crystal & symmetry & system & theory & remark & result \\
\hline
MgGd$_{3}$O & R$\bar{3}$m & cadmium-on-magnesium substitution, 1 in 6 & DFT-r2SCAN & - & average DOS within approximately ±0.4 eV of the Fermi level 0.747 states/eV per atom; DOS spin polarization near E$_{F}$ -0.24 %; cell spin magnetic moment 0.159 Bohr magnetons; highest spin magnetic moment among all atomic sites 7.138 Bohr magnetons \\
Pt12Pd3Ga & P4/mmm & neutral Pd-on-Pt antisite (site 3 of 5), 32-atom cell & DFT-PBEsol & - & average DOS within approximately ±0.4 eV of the Fermi level 1.257 states/eV per atom \\
Nb$_{6}$Mo$_{5}$Al & Immm & - & optB88-vdW & - & average DOS within approximately ±0.4 eV of the Fermi level 0.653 states/eV per atom \\
Y2BiO2 & I4/mmm & Al substituting for Bi, 1 in 5 & r2SCAN+rVV10 & - & average DOS within approximately ±0.4 eV of the Fermi level 0.234 states/eV per atom \\
La$_{8}$AsTe$_{4}$S$_{3}$ & R$\bar{3}$m & neutral lanthanum-site vacancy (next to 1 As, 2 S and 3 Te), 32-atom cell & DFT-HSE06 & - & average DOS within approximately ±0.4 eV of the Fermi level 0.344 states/eV per atom \\
YZrZn$_{2}$ & Fm$\bar{3}$m & scandium-on-yttrium substitution, 1 in 8 & DFT-HSE06 & - & average DOS within approximately ±0.4 eV of the Fermi level 0.669 states/eV per atom \\
ZrTi$_{2}$Mo & P4/mmm & vanadium-on-titanium substitution, 1 in 16 & r2SCAN+D3(BJ) & - & average DOS within approximately ±0.4 eV of the Fermi level 1.314 states/eV per atom \\
Pb$_{3}$Sn$_{2}$HgSe$_{6}$ & P$\bar{1}$ & - & r2SCAN-L & - & average DOS within approximately ±0.4 eV of the Fermi level 0.154 states/eV per atom \\
BaPtPdAl$_{2}$ & Cmme & - & DFT-HSE06 & - & average DOS within approximately ±0.4 eV of the Fermi level 0.484 states/eV per atom \\
CaAl$_{3}$Ge & P1 & neutral aluminum-site vacancy (site 2 of 3), 25-atom cell & optB88-vdW & - & average DOS within approximately ±0.4 eV of the Fermi level 0.403 states/eV per atom \\
Sr2Zn4In3Ge & C222 & Au substituting for Zn (site 2 of 3), 1 in 12 & DFT-HSE06 & - & average DOS within approximately ±0.4 eV of the Fermi level 0.325 states/eV per atom \\
Mg$_{2}$YCu$_{2}$Ge$_{2}$ & R$\bar{3}$m & - & mTASK & - & average DOS within approximately ±0.4 eV of the Fermi level 0.158 states/eV per atom \\
Ta$_{6}$CoC$_{3}$S$_{6}$ & C2/m & neutral tantalum-site vacancy (6-fold site), 32-atom cell & DFT-r2SCAN & - & average DOS within approximately ±0.4 eV of the Fermi level 0.347 states/eV per atom; DOS spin polarization near E$_{F}$ -5.92 %; cell spin magnetic moment 4.089 Bohr magnetons; highest spin magnetic moment among all atomic sites 1.960 Bohr magnetons \\
In$_{2}$Te & P$\bar{3}$m1 & iodine-on-tellurium substitution, 1 in 9 & HISS & doubtful & average DOS within approximately ±0.4 eV of the Fermi level 0.214 states/eV per atom \\
SnGeSi & P$\bar{3}$m1 & neutral antisite silicon on the tin sublattice, 24-atom cell & MN15-L & - & average DOS within approximately ±0.4 eV of the Fermi level 0.183 states/eV per atom \\
Ca$_{3}$Pd$_{4}$Al$_{4}$ & I$\bar{4}$2m & platinum-on-palladium substitution, 1 in 12 & r2SCAN+rVV10 & - & average DOS within approximately ±0.4 eV of the Fermi level 0.454 states/eV per atom \\
Sc$_{4}$BiSb$_{2}$ & I$\bar{4}$2d & neutral scandium-site vacancy, 28-atom cell & DFT-HSE06 & - & average DOS within approximately ±0.4 eV of the Fermi level 0.759 states/eV per atom \\
Hf$_{5}$Te$_{4}$ & I4/m & sulfur-on-tellurium substitution, 1 in 12 & DFT-HSE06 & - & average DOS within approximately ±0.4 eV of the Fermi level 0.458 states/eV per atom \\
La$_{2}$ScGe$_{2}$ & P4/mbm & neutral native lanthanum interstitial, 30-atom cell & DFT-PBEsol & - & average DOS within approximately ±0.4 eV of the Fermi level 0.904 states/eV per atom \\
Sc2AsS & R-3m & Mo substituting for Sc, 1 in 14 & optB88-vdW & - & average DOS within approximately ±0.4 eV of the Fermi level 0.390 states/eV per atom \\
TaCo$_{2}$ & Fd$\bar{3}$m & arsenic-on-cobalt substitution, 1 in 16 & DFT-r2SCAN & - & average DOS within approximately ±0.4 eV of the Fermi level 0.996 states/eV per atom; DOS spin polarization near E$_{F}$ 1.71 %; cell spin magnetic moment 24.29 Bohr magnetons; highest spin magnetic moment among all atomic sites 1.554 Bohr magnetons \\
double perovskite Cs$_{2}$NaYbCl$_{6}$ & - & oxygen-on-chlorine substitution, 1 in 24 & MS-PBEl & - & average DOS within approximately ±0.4 eV of the Fermi level 0.479 states/eV per atom \\
Hf$_{4}$Ti$_{3}$N$_{7}$ & R3m & - & DFT-PBEsol & - & average DOS within approximately ±0.4 eV of the Fermi level 0.352 states/eV per atom \\
NiAs-type ScTe & P63/mmc & Ti substituting for Sc, 1 in 18 & DFT-PBEsol & - & average DOS within approximately ±0.4 eV of the Fermi level 0.796 states/eV per atom; DOS spin polarization near E$_{F}$ 1.22 %; cell spin magnetic moment 1.093 Bohr magnetons; highest spin magnetic moment among all atomic sites 0.919 Bohr magnetons \\
SrCa$_{2}$Pd$_{2}$ & P4/mbm & - & DFT-r2SCAN & - & average DOS within approximately ±0.4 eV of the Fermi level 0.409 states/eV per atom \\
Ti$_{8}$Al$_{3}$ & C2/m & neutral titanium-site vacancy (site 1 of 4), 33-atom cell & DFT-r2SCAN & - & average DOS within approximately ±0.4 eV of the Fermi level 1.011 states/eV per atom \\
Sc$_{3}$Ti$_{5}$N$_{8}$ & R$\bar{3}$m & - & r2SCAN+rVV10 & - & average DOS within approximately ±0.4 eV of the Fermi level 0.347 states/eV per atom \\
SrMgRh4 & F-43m & Cu substituting for Rh, 3.12% Cu & DFT-PBEsol & - & average DOS within approximately ±0.4 eV of the Fermi level 1.066 states/eV per atom \\
inverse Heusler Mn2CoGa & F-43m & Re substituting for Mn (next to 4 Co and 4 Mn), 1 in 16 & DFT-r2SCAN & - & average DOS within approximately ±0.4 eV of the Fermi level 0.399 states/eV per atom; DOS spin polarization near E$_{F}$ 23.15 %; cell spin magnetic moment 64 Bohr magnetons; highest spin magnetic moment among all atomic sites 3.777 Bohr magnetons \\
Nb$_{2}$Cr$_{3}$Si & R$\bar{3}$m & - & LAK & - & average DOS within approximately ±0.4 eV of the Fermi level 0.517 states/eV per atom \\
Co2Te2ClBr & Pmm2 & neutral Te vacancy (site 2 of 2), 24-atom cell & DFT-HSE06 & doubtful & average DOS within approximately ±0.4 eV of the Fermi level 0.193 states/eV per atom \\
Y2MnNi4P3 & P-4m2 & Fe substituting for Mn, 1 in 4 & HSE12s & - & average DOS within approximately ±0.4 eV of the Fermi level 0.291 states/eV per atom; DOS spin polarization near E$_{F}$ -3.28 %; cell spin magnetic moment 21.58 Bohr magnetons; highest spin magnetic moment among all atomic sites 4.287 Bohr magnetons \\